With HSE, we obtain for orthorhombic LiNO₂ (space group Imm2) a theoretical band gap of 4.18 eV.